Computed values

| Formula | Symmetry | System | Functional | Remark | Vacuum work function [eV] |
|---|---|---|---|---|---|
| MgNb2Ir3 | P4/mmm | (110) surface, 8.2 Å film | r2SCAN | - | 4.47 |
| TaMoN | P4/nmm | (110) surface, 4.3 Å film | r2SCAN | - | 3.78 |
| Ba4I4Te | C2/m, monoclinic | (010) facet, 7.3 Å thick layer | HSE06 | - | 2.01 |
| Nb2Ta6Ti | P-3m1, trigonal | (0001) facet, 17.0 Å thick layer | rev-vdW-DF2 | - | 4.10 |
| beta-molybdenum monoboride | Cmcm, orthorhombic | (100) facet, 4.7 Å thick layer | PBEsol | - | 4.41 |
| AlAuNb | P-6m2, hexagonal | (11-20) facet, 10.9 Å thick layer | r2SCAN+D3(BJ)+SOC | doubtful: the smearing may have much effect on the result | 4.66 |
| Al3RuSn2Y3 | P-62m, hexagonal | (10-10) facet, 18.6 Å thick layer | r2SCAN+SOC | - | 3.35 |
| MgSn5 | P-62m, hexagonal | (10-10) facet, 9.8 Å thick layer | BEEF-vdW | - | 4.14 |
| CN2Nb3 | P2_1, monoclinic | (010) facet, 15.6 Å thick layer | PBEsol | - | 3.51 |
| Ag2LaZn | R-3m, rhombohedral | (11-20) facet, 6.9 Å thick layer | r2SCAN+SOC | - | 3.51 |
| CrRu3 | P6_3/mmc, hexagonal | (0001) facet, 6.3 Å thick layer | LDA | doubtful | 5.15 |
| La2Sb | P4/nmm | (001) surface, 9.0 Å film | v2-sregTM | - | 2.24 |
| CuFe4Rh5 | P4/mmm, tetragonal | (101) facet, 11.7 Å thick layer | HSE06 | - | 3.85 |
| eta-TiNi3 | P63/mmc | (0001) surface, 10.3 Å film | r2SCAN | - | 5.11 |
| Ag3Cu4 | Cm, monoclinic | (010) facet, 5.5 Å thick layer | r2SCAN | - | 4.29 |
| AlCo3Sc2 | P6_3/mmc, hexagonal | (10-10) facet, 4.3 Å thick layer | r2SCAN | doubtful | 3.31 |